1. AlCuIrMg₃Y₃ (P6̄): r²SCAN electrons per atom (filled shells, Y 4d) 2.3, band centre from the Fermi level (filled shells, Y 4d) -1.90 eV, electrons per atom (filled shells, Ir 5d) 8.2, band centre from the Fermi level (filled shells, Ir 5d) -2.54 eV, electrons per atom (filled shells, Cu 3d) 9.8, band centre from the Fermi level (filled shells, Cu 3d) -3.11 eV
2. Cu3CrO6 (R3): r²SCAN+U volume 9.7 Å³ per atom
3. Al₃Ni₄Ti₂ (P3̄m1): r²SCAN mean Bader basin volume (Ti) 9.8 Å³, mean Bader basin volume (Ni) 17.2 Å³, mean Bader basin volume (Al) 9.2 Å³
4. Ti₅Si (Cmmm): r²SCAN net moment 0.00 μB per atom